DFT results

Hf3C2Sb in P63/mmc, +1.5% biaxial strain in the (0001) plane by r2SCAN → strain perpendicular to the (0001) plane -1.048 %
trigonal molybdenum vanadium telluride MoVTe₄ in P3̄m1, #164, +2% biaxial strain in the (0001) plane by r²SCAN+rVV10 → strain perpendicular to the (0001) plane -1.590 %
rhombohedral intermetallic RuCo₃Ni₃ in R3m, #160, +0.75% biaxial strain in the (0001) plane by r2SCAN → strain perpendicular to the (0001) plane -0.424 %
hexagonal tantalum rhenium sulfide Ta₃ReS₈ in P6̄m2, #187, +3% biaxial strain in the (0001) plane by r²SCAN+D3(BJ) → strain perpendicular to the (0001) plane -0.594 %
TaWMo2Co12 in P-6m2, -1% biaxial strain in the (0001) plane by r2SCAN → strain perpendicular to the (0001) plane 0.747 %
hexagonal zirconium nickel gallium nitride Zr₄NiGaN₂ in P6̄m2, #187, -1.5% biaxial strain in the (0001) plane by r2SCAN → strain perpendicular to the (0001) plane 1.495 %
rhombohedral manganese iron silicide MnFe₃Si₄ in R3, #146, +0.8% biaxial strain in the (0001) plane by PBEsol → strain perpendicular to the (0001) plane -0.441 %
trigonal Ga₃In₅Se₇S in P3m1, #156, +0.8% biaxial strain in the (0001) plane by HSE06+D3 → strain perpendicular to the (0001) plane -0.118 %
hexagonal scandium titanium oxide Sc₂TiO in P6₃/mmc, #194, +1% biaxial strain in the (0001) plane by r2SCAN → strain perpendicular to the (0001) plane -0.396 %
rhombohedral intermetallic BaSrIrMg in R3m, #160, +2.4% biaxial strain in the (0001) plane by r2SCAN → strain perpendicular to the (0001) plane -1.859 %
trigonal intermetallic Sr₂AgHgBi₂ in P3m1, #156, +0.75% biaxial strain in the (0001) plane by r2SCAN → strain perpendicular to the (0001) plane -0.782 %
rhombohedral Ge₂MnTe₄ in R3̄m, #166, +0.5% biaxial strain in the (0001) plane by r²SCAN+rVV10 → strain perpendicular to the (0001) plane -0.386 %
trigonal SnSi₄C in P3m1, #156, -2% biaxial strain in the (0001) plane by r²SCAN+rVV10 → strain perpendicular to the (0001) plane 0.775 %
NdAlSi2 in P-3m1, +0.8% biaxial strain in the (0001) plane by PBEsol → strain perpendicular to the (0001) plane -0.624 %
rhombohedral actinium cadmium bismuth oxide AcCd₂BiO₆ in R3, #146, -2.4% biaxial strain in the (0001) plane by HSE06 → strain perpendicular to the (0001) plane 2.840 %
rhombohedral palladium lead iodide PdPbI₆ in R3̄m, #166, +0.75% biaxial strain in the (0001) plane by r2SCAN → strain perpendicular to the (0001) plane -0.379 %